Simulation summary

hexagonal Ni2SbTe [P-6m2, No. 187] by r²SCAN -> volume 17.7 A^3/atom
monoclinic La2BN4 [C2/m, No. 12] by r²SCAN -> volume 15.9 A^3/atom
NaPaO3 [R-3] by r²SCAN -> volume 15.7 A^3/atom
tetragonal GaSr2KTe4 [I-42m, No. 121] by HSE -> volume 34.0 A^3/atom